Computed values

Task: estimate the r2SCAN+rVV10 result for C2H8Cl2N4NiS2 in Cc.
Answer: K_0 17 GPa

Q: What does r²SCAN give for monoclinic LaNi₂ in C2/m?
A: The ⟨q_Bader⟩(La) is 1.29 e and the ⟨q_Bader⟩(Ni) is -0.65 e.

Task: estimate the r2SCAN+rVV10 result for monoclinic C₈H₄O₄Sn in C2.
Answer: hole density-of-states effective mass 9.7 m_e, valence-band effective DOS at 300 K 7.6e+20 per cm³ and valence-band separation E_v1 − E_v2 0.63 eV

Task: estimate the r²SCAN result for orthorhombic Sr₂Au₉Zn₃ in C222.
Answer: Au 5d orbital occupancy per atom 9.8, occupied Au 5d band center relative to the Fermi level -4.56 eV, Zn 3d orbital occupancy per atom 10 and occupied Zn 3d band center relative to the Fermi level -7.53 eV

Task: estimate the r2SCAN+U result for cubic Rb₂LiFeF₆ in Fm3̄m.
Answer: largest sphere-integrated spin magnetisation 4.09 Bohr magnetons

Task: estimate the r2SCAN+rVV10 result for C13H12ClNO3S in P-1.
Answer: average volume of carbon atoms by Bader partitioning 10.6 Å3, average volume of hydrogen atoms by Bader partitioning 6.5 Å3, average volume of oxygen atoms by Bader partitioning 16.6 Å3, average volume of nitrogen atoms by Bader partitioning 13.9 Å3, average volume of sulfur atoms by Bader partitioning 5.6 Å3 and average volume of chlorine atoms by Bader partitioning 30.6 Å3

Q: What does r2SCAN+U give for cubic Fr₂KCeF₆ in Fm3̄m?
A: The formation energy per atom is -3.53 eV/atom.

Task: estimate the r2SCAN shifted to the HSE06 gap result for tetragonal LiPr₂AgO₂Se₂ in P4̄m2.
Answer: long-wavelength refractive index 2.42, clamped-ion dielectric permittivity ε(∞) 5.84, refractive index at a wavelength of 589 nm 2.56, birefringence Δn at long wavelengths 0.057, refractive-index anisotropy at 589 nm 0.078 and ν_d 12

Q: What does r2SCAN+U+rVV10 give for monoclinic FeCr₂O₈(NO₂) in C2/m?
A: The theoretical E_g (direct) is 2.14 eV.

Task: estimate the r²SCAN result for CaScHf2N4 in Imma.
Answer: λ_dip (reflectance) 630 nm and reflectance at the dip minimum 2 %

Q: What does r²SCAN give for Y6CuZn5 in Cmmm?
A: The L* (CIELAB colour) is 74, the a* coordinate in CIELAB color space is 1, the b* coordinate in CIELAB colour space is 1 and the CIELAB chroma C* is 1.

Q: What does r²SCAN give for V2Re in I4/mmm?
A: The plasma energy is 5.95 eV, the root-mean-square Fermi velocity is 6.52 ×10⁵ m/s, the ρ·λ is 9.39 ×10⁻¹⁶ Ω m², the smallest principal plasma frequency is 5.39 eV, the maximum plasma energy ħω_p is 6.20 eV and the ρ_0λ along the best axis is 8.66 ×10⁻¹⁶ Ω m².

Task: estimate the r²SCAN result for TaFeNiRu in Pmmm.
Answer: worst-axis ρ_0λ 13.5 ×10⁻¹⁶ Ω m² and spin polarization P of the electric current -41 %

Q: What does r²SCAN give for hexagonal HfPdGa in P6̄2m?
A: The theoretical band-gap energy (incl. SOC) is 0.00 eV.

Task: estimate the r²SCAN result for rhombohedral LaAgAu₄Ga₂ in R3̄m.
Answer: shortest Au–Ga bond length 2.69 Å, shortest Ag–Au bond length 2.81 Å and shortest La–Au bond length 3.14 Å

Q: What does r2SCAN+rVV10 give for CsAgTcBr6 in P312?
A: The formation energy per atom is -0.85 eV/atom.